Crystal & System & Method & Remark & Theoretical supercell bandgap at the Γ point in the transition state [eV] \\
\hline
a-SiOₓ (x = 1.75, Si$_{40}$O$_{70}$ model) & reaction Si-Si + HCl → Si-Cl + H-Si of one molecule with one Si-Si bond, attack at Si bearing 3 O and 1 Si, leaving Si bearing 3 O and 1 Si at 102°, 103° and 132° to the reacting bond, one 2.35 Å bond chosen for low transition-state energy & PBE0-D3(BJ) on r2SCAN+rVV10 geometries & the glass is a bond-switching model; the highest of 2 saddles & 6.08 \\